According to vdW-DF-cx, a (0 1 0)-oriented surface of ordered Cd0.2Zn0.8Te in Cm (6.5 Å thick film) has an EA of 3.39 eV.
At the vdW-DF3-opt2 level, a (1 0 0)-oriented surface of Ba2SrS3 in Immm (11.0 Å thick film) shows an EA of 2.38 eV.